DFT results

Formula	Symmetry	Theory	Result
NdIr2Si2	P4/nmm	r2SCAN	elastic stiffness constant C11 270 GPa; elastic stiffness constant C12 153 GPa; elastic stiffness constant C13 135 GPa; elastic stiffness constant C33 286 GPa; elastic stiffness constant C44 82.4 GPa; elastic stiffness constant C66 69.4 GPa
FeK2P2S6	P2_1/c, No. 14	r2SCAN shifted to the HSE06 gap	refractive index at 589 nm for light polarized nearly perpendicular to the ab plane 1.95; RI at 589 nm (along b) 2.02; refractive index at 589 nm for light polarized at 8° to a 2.22
SeIBr	Cm, No. 8	r2SCAN+rVV10 shifted to the HSE06 gap	refractive index n (λ → ∞) 2.59; ε∞ 6.69; n(589 nm) 3.04; long-wavelength birefringence 0.661; birefringence at 589 nm 1.216; photon energy hν at the 1 per micron onset of direct absorption 1.65 eV
ZnTeO4	P2/c, No. 13	r2SCAN+SOC	energy separation of the spin-split valence bands 0.00 meV; coefficient α of the SOC-induced valence-band spin splitting 0.00 eV Å; spin splitting ΔCB 0.00 meV; k-linear conduction-band spin-splitting coefficient 0.00 eV Å